First-principles data

Calculations on Mn substituting for Fe (site 1 of 2) in C14 ScFe2 in P63/mmc (12.5% Mn) with DFT (r2SCAN) yield a density of states within about 0.4 eV of the Fermi energy of 0.741 states/eV per atom, a spin polarisation near the Fermi level of -8.65 %, a net μ_spin per cell of 11.68 μ_B and a largest single-site spin moment (m_max) of 2.169 μ_B.
With RPBE, we obtain for ordered Sn₀.₂₅Si₀.₂₅Ge₀.₅ in R3m, No. 160 a density of states within about 0.4 eV of the Fermi energy of 0.049 states/eV per atom.
Calculations on ordered HfSe₀.₅Te₁.₅ in P3m1, No. 156 with rVV10 yield a density of states within about 0.4 eV of the Fermi energy of 0.365 states/eV per atom.
With DFT (r2SCAN), we obtain for a neutral nitrogen vacancy (next to 6 Hf) in Hf₂TiCN₂ in P3m1, No. 156 (24-atom cell) a density of states within about 0.4 eV of the Fermi energy of 0.310 states/eV per atom.
Calculations on a boron-on-carbon substitution in Si₃C in R3m, No. 160 (11.1% B) with DFT (r2SCAN) yield a density of states within about 0.4 eV of the Fermi energy of 0.130 states/eV per atom.
With revPBE, we obtain for rock-salt zirconium nitride in Fm3̄m, No. 225 a density of states within about 0.4 eV of the Fermi energy of 0.341 states/eV per atom.
Calculations on a neutral calcium vacancy in CaCu₅ in P6/mmm, No. 191 (36-atom cell) with DFT (LDA) yield a density of states within about 0.4 eV of the Fermi energy of 0.368 states/eV per atom.
With DFT (PBEsol), we obtain for a neutral rhodium-on-platinum antisite in RhPt in R3̄m, No. 166 (32-atom cell) a density of states within about 0.4 eV of the Fermi energy of 1.545 states/eV per atom.